## h-boron nitride, C_B–V_N, at the measured lattice, charge +1, spin 1/2, about C2v symmetry, nucleus: B with 3 N at 1.42 to 1.48 Å, 2.42 Å from the atom with the most spin, mean of 2 alike
DD-PBE0 on HSE06 geometries results
isotropic ¹¹B hyperfine coupling constant: 26.1 MHz
¹¹B anisotropic hyperfine constant b (A∥ = a + 2b): 3.09 MHz
¹¹B quadrupolar coupling constant C_Q: 3.64 MHz
Voronoi atomic spin population ρ: 0.025 electrons